Computed values

r2SCAN meta-GGA run on DyCuS₂ [Pnma, no. 62], at 300 K finished: median free path (heat carriers) = 37 nm, median speed (heat carriers) = 2.1 km/s, median lifetime (heat carriers) = 15 ps